First-principles data

AgSbTeO6 (space group P-31c) by G0W0@r2SCAN -> lifetime of electrons 15 eV above the conduction bottom by G0W0 3.01 fs